DFT results

Calculations on In2AlAs2Bi (space group Imm2) with BEEF-vdW yield a formation energy of -0.12 eV/atom.
With r2SCAN+D4+SOC, we obtain for BaZnAl3 (space group I-4m2) a formation energy of -0.25 eV/atom.